r2SCAN+U+rVV10 run on VMoO5 in P4/n finished: minimum optical vibrational frequency = 118 cm-1
r2SCAN+U+rVV10 run on CuBeF4 in P2_1/c finished: minimum optical vibrational frequency = 49 cm-1
r2SCAN+U run on CrVO4 in Pmn2_1 finished: minimum optical vibrational frequency = -123 cm-1
r2SCAN+U run on Na3Li3Fe3(PO4)4 in I2_13 finished: minimum optical vibrational frequency = 64 cm-1